Simulation summary

When the (10-11) surface of Rh2AgSn4 (R-3m) (7.3 Å film) is calculated with PET-MAD-S 1.6 (machine-learned potential), the surface energy σ is 0.85 J/m^2. We ran r²SCAN on ordered Sr₂Au₃Al₀.₅Ga₀.₅ (No. 42) and found that its ΔEf is -0.75 eV atom⁻¹. When the (110) surface of CsVCl6 (F-43m) (17.7 Å film) is calculated with HSE, the electron affinity is 5.94 eV. When a (001) film of CaSn2Te3 (about 13 Å thick ({110} on the underlying cubic axes), with Se for the outermost Te) is calculated with HLE16, the electron affinity is 4.85 eV. We ran BLYP+D3 on BaSeP₂O₈ (No. 12) (remark: doubtful) and found that its hole eff. mass (directional harmonic avg.) is 2.815 mₑ. When ordered FeSi₁.₇₅Ge₀.₂₅ (No. 44) is calculated with PET-OMat-S (machine-learned potential), the polycrystalline shear wave velocity is 3.602 km/s and the elastic-constant Debye temperature TD is 484.6 K. We ran mBEEF on a chromium-for-gallium substitution (site 1 of 2) in γ-GaSe (1/14 substitution) (remark: doubtful: the run may have ended in a false, metastable or unconverged electronic or spin state) and found that its calculated energy gap between occupied and unoccupied states is 0.000 eV. When ordered Pd₂PtAl₀.₅In₀.₅ (No. 139) is calculated with GGA-PBEsol, the bulk modulus K is 201 GPa.